Computed values

| Formula | Symmetry | Case | Theory | Remark | Result |
|---|---|---|---|---|---|
| ordered Hf0.5Zr0.5O2 | Pc | pair made of a Hf monovacancy and W substituting for Hf, an ordered alloy | hybrid DFT (HSE06) | some electrons of W_Hf–v_Hf(-7) may be the host's own; W_Hf–v_Hf(-7) may not be converged; W_Hf–v_Hf can rearrange into a lower defect; some electrons of W_Hf(-6) may be the host's own; W_Hf(-6) may not be converged; the host may rearrange around W_Hf(-6); v_Hf can rearrange into a lower defect; a level of W_Hf–v_Hf may be missing | binding energy (positive if they attract) (Fermi level at the conduction band's bottom) -1.35 eV |
| Sb2TeSe2 | R3m | - | r²SCAN+rVV10 | - | exfoliation energy 20.6 meV/Å²; exfoliation energy 60 meV/atom; layer step in vacuum level 0.55 eV; layer thickness between outermost nuclei 6.96 Å |
| α-LaB3O6 | - | Mg substituting for La | r²SCAN with HSE06 band edges | further charges may be stable | unpaired electrons (charge 0) 1; unpaired electrons (charge -1) 0.00 |
| CrTi4Si3(100) surface | I4/mcm | terminated by Ti over Si | DFT (r2SCAN) | - | surface energy 2.38 J/m² |
| Ti2GaC MAX phase | P63/mmc | (10-10) surface, ending in Ti2Ga over 2 C | DFT (r2SCAN) | - | surface energy 2.63 J/m² |
| BiS2(100) surface | P21 | terminated by S over S and BiS, from the bulk band edges | hybrid DFT (HSE06) | - | ionization potential 5.99 eV |
| stannite-type ZnCu2GeS4 | - | Zn monovacancy, in the growth that favours it most | r²SCAN with HSE06 band edges | further charges may be stable | formation energy with Fermi level at valence band top (charge -1) 2.19 eV; formation energy with Fermi level at valence band top (charge -2) 2.46 eV |
| ordered Cd0.25Zn0.75S | P-43m | S on the Cd site | hybrid DFT (HSE06) | further charges may be stable | transition level above valence band (0/-2) 1.99 eV; transition level below conduction band (0/-2) 0.95 eV |
| wollastonite-type CaGeO3 | - | interstitial H | r²SCAN with HSE06 band edges | - | unpaired electrons (charge +1) 0.00; unpaired electrons (charge 0) 1; unpaired electrons (charge -1) 0.00 |
| HfLa2Se5(100) surface | Pnma | terminated by HfSe over 2 Se | DFT (r2SCAN) | - | outer atoms move out from slab middle (Hf) -0.92 Å; outer atoms move out from slab middle (Se) 0.04 Å |
| zinc blende Si0.5Ge0.5 | - | pair made of Ga substituting for Si and B substituting for Ge, an ordered alloy | hybrid DFT (HSE06) | - | binding energy (positive if they attract) (B_Ge(-1) + Ga_Si(-1) → B_Ge–Ga_Si(-2)) -0.36 eV |
| NdMnB4 | Pbam | (010) surface, ending in 2 B over Nd | DFT (r2SCAN) | - | work function 3.75 eV |